crystal	symmetry	system	functional	result
VPtSe₄	-	isolated sheet, on the lattice of ZrPtSe4	DFT-PBEsol	net magnetic moment 0.18 μB per atom
YAl₂N₃	Immm	-	WC	theoretical band gap 1.28 eV